First-principles data

the reaction (CH₃)₂NNH₂* → N(CH₃)₂* + NH₂* on Mo(110) precovered with 1.7 PhEt per nm² (1.75 nm² cell, PhEt: ethylbenzene) was studied in optB88-vdW//rev-vdW-DF2 (remark: the same calculation in rev-vdW-DF2 missed its lab check on clean surfaces' barriers; the search may have missed a lower arrangement of the layer; any barrier to entering the layer is left out), where its E_TS − E(gas-phase reactant) equals -1.02 eV.
The reaction HF(g) → F(surface) + 1/2 H2(g) on F/Ag(100) with 24.1 F atoms nm⁻² adsorbed on the originally clean surface (cell area 1.33 nm²) was studied in rev-vdW-DF2//r²SCAN+rVV10 (remark: r2SCAN+rVV10 missed its lab check; a rebuilt layer, which a real surface needn't reach), where its avg. reaction energy, zero to current coverage equals 0.46 eV.
An Y–H defect pair (Y_Hf–Hᵢ) in HfO₂ in Pca2₁ (charge +1, spin 1/2, about C1 symmetry, nucleus: Y with 8 O at 2.14 to 3.06 Å and 1 H at 2.75 Å, part of the defect, 2.39 Å from the atom with the most spin) was studied in hybrid DFT (HSE06) (remark: the electron may be partly the host's own; the isotropic part lacks core polarization), where its A_iso(⁸⁹Y) equals 1.30 MHz and its ⁸⁹Y dipolar hyperfine coupling constant T (A∥ = A_iso + 2T) equals -0.55 MHz.
Within r²SCAN+rVV10, the band of the bend of OH bonded to two Zn (mixed with the bend of OH bonded to Ga and In; the lower in wavenumber of 2 such; one mode per cell) at the reacting site after the step O-H* + AlMe3 → O-AlMe2* + CH4 on amorphous InGaZnO₄ surface model (OH coverage = 6.9 nm⁻²) (simulation cell of 1.2 nm²) (remark: one small patch, and a learned potential made the glass; the product may have lower forms) is found to have a share of the assigned vibration in the band of 58 %.
Within r²SCAN molecular dynamics, the recoil ejection of SiCl2 from the surface of amorphous SiO₂ with free surface OH in reconstructed form, with HCl added at 4.1 per nm² (one run with SiCl₂ recoiling as a unit at an initial 32.21 eV along the outward normal, bound to the surface by 2 Si–O bonds, its Si starting 1.29 Å below the uppermost atom, 1.45 nm² supercell at 0 K) (remark: a learned potential made the glass) is found to have a SiCl₂ center-of-mass kinetic energy along the surface normal at 56.72 fs of 13.89 eV, a SiCl₂ center-of-mass kinetic energy along the surface normal at 67.22 fs of 13.01 eV, a SiCl₂ center-of-mass kinetic energy along the surface normal at 76.22 fs of 12.67 eV and a SiCl₂ center-of-mass kinetic energy along the surface normal at 86.72 fs of 12.50 eV.
Within rev-vdW-DF2, Si-terminated IrSi(011) with P at the transition state for inward diffusion (b < a < c, P at 1.3 atoms/nm², between the surface minimum and the lowest minimum down to 2.15 Å) (remark: the saddle leads to a state with a displaced host atom) is found to have a Δz of P from the topmost clean-surface atoms (positive outward) of -0.46 Å, a shortest P–Ir distance of 2.14 Å, a shortest P–Si distance of 2.28 Å and a partial charge on P from Bader analysis of -0.08 e.
Within harmonic transition-state theory on RPBE//rev-vdW-DF2, the reaction Ir(EtCp)(cod)* → Ir(cyclo[C(CH2CH2)CHCHCHCH])(cod)* + H* on Ir(100) (cod: 1,5-cyclooctadiene) (remark: an adsorbate's ring lies on the surface, and has nearly left its metal) is found to have a log10 of the reverse rate constant in s⁻¹ at 300 °C, per site at unit coverages of -9.6.
The reaction TiCl4 → TiCl3* + Cl* (dissociative adsorption) on bare β-Ga₂O₃(010) (surface supercell of 1.37 nm²) was studied in HSE06-D3(BJ)//r²SCAN+rVV10 (remark: not checked against measurements), where its reaction energy ΔE, separated reactants → product, at the most favorable site found equals -4.80 eV.
A F–Mg defect pair (FO–MgTi) in antiferrodistortive SrTiO₃ (charge 0, spin 1/2, on the O site with 4 Sr and 2 Ti at a mean 2.49 Å, about C1 symmetry, nucleus: Sr with 11 O at 2.61 to 2.92 Å and 1 F at 2.97 Å, 2.72 Å from the atom with the most spin) was studied in r²SCAN on HSE06 geometries (remark: this charge is never the stable one; some of the distortion may be the host's own; the isotropic part lacks core polarization), where its isotropic HFC of ⁸⁷Sr equals 3.78 MHz and its dipolar hyperfine coupling constant T of ⁸⁷Sr (A∥ = a_iso + 2T) equals -0.28 MHz.
The reaction Na-O + NH3 → Na-NH2 + H-O of one molecule with one Na-O bond in amorphous Na2Si2O5 (at one 2.28 Å bond picked as typical, with the attacked Na bonded to 5 O, and the leaving O to 1 Si and 3 Na at angles of 86°, 99° and 134° to the bond, before the molecule comes) was studied in r²SCAN+rVV10 (remark: a learned potential made the glass), where its partial charge of the attacked sodium from Bader analysis equals 0.89 e and its Bader charge q(O) of the leaving atom equals -1.61 e.
The reaction SiH2Cl2 → SiH2Cl* + Cl* (dissociative adsorption) on bare Si(100), with buckled dimers (p(2×2)) (1.18 nm² cell) was studied in transition-state theory on r²SCAN+rVV10 (remark: this method missed its lab check on barriers; a barrierless path may exist), where its log10 of the gas-surface reaction rate per available site (s⁻¹) at a reactant partial pressure of 1 Torr and 200 °C equals 4.3, its log10 of the gas-surface reaction rate per available site (s⁻¹) at a reactant partial pressure of 1 Torr and 300 °C equals 3.7, its log10 of the gas-surface reaction rate per available site (s⁻¹) at a reactant partial pressure of 1 Torr and 400 °C equals 3.3, its log10 k for the surface reaction of the adsorbed reactant (k in s⁻¹, 100 °C) equals 11.0, its log10 k for the surface reaction of the adsorbed reactant (k in s⁻¹, 200 °C) equals 11.2 and its log10 k for the surface reaction of the adsorbed reactant (k in s⁻¹, 300 °C) equals 11.3.
An Al atom (bonded to 3 N, and to Ru of the surface) of intact adsorbed Al(NMe2)3 on Ru(0001) with 1 ML of H in fcc sites (adsorbed at a surface density of 0.99 × 10¹⁴ per cm²) was studied in r²SCAN ΔSCF on r²SCAN+rVV10 geometries (remark: its lab check passed, but had no case like this; its calibration, in a metal, may not carry over; a bond of the surface opens), where its Al 2p3/2 core-level binding energy relative to E_F (calibrated against one experimental peak) equals 72.81 eV.